| compound | case | theory | remark | transition state (TS) energy with the non-interacting neutral passivated defect and H2O gas molecule as the reference [eV] | ΔE of the final state (reference: passivated site alone at q = 0 and free H2O) [eV] |
|---|---|---|---|---|---|
| a C dangling bond (backed by three Si) near the interface of SiO2 on the polar faces of 4H-SiC | 0.8 Å into the 4H-SiC from interface 2, the C face, (000-1), of 4H-SiC against SiO2, total charge 0, reaction: C-F + H2O → C-OH + HF | r²SCAN | one path at one site in one model; an end point may not be fully relaxed; not checked against measurements | 3.59 | -0.25 |